DFT results

rev-vdW-DF2//PBE0-D3(BJ) gives the gas-phase reaction Ru(EtCp)2 → Ru(cyclo[C(CH2)CHCHCHCH])(EtCp) + CH3 (remark: not checked against measurements) a reaction enthalpy at 298 K of 320.3 kJ/mol.